## Be2Zn3S3Te2 [R3m]
DFT-PBEsol results
hole mass (harmonic mean over directions): 0.285 m_e

## Rh₅Hf [Cmmm, #65], -1% (001) biaxial strain
DFT-PBEsol results
volume: 14.3 Å³ per atom

## FeGe2 [I4/mcm]
DFT-PBEsol results
volume: 13.7 Å³ per atom

## Al₂Ga₃InCo₆ [Cm, #8]
PBEsol+SOC results
computed band gap: 0.00 eV